Calculated properties

* ThRhSn [P6̄2m]: DFT (LDA) bulk modulus 142 GPa